Simulation summary

PBEsol predicts that the (100) surface of TiW2NbO8 in Cmmm (10.1 Å film) has an E_surf of 1.3 J/m².